SiGe (space group R-3m) was studied in PBEsol, where its lattice constant a equals 3.928 Å and its lattice constant c equals 19.27 Å.

Within PBEsol, the point defect Ge_N (site 2 of 6) in ScInN2 (space group Cm) (1 in every 18 substituted) is found to have a lattice constant a of 12.70 Å, a lattice constant b of 3.547 Å, a lattice constant c of 8.331 Å, a mean distance from the doped site to its 4 nearest neighbours of 2.524 Å and a change in volume per atom of 3.535 %.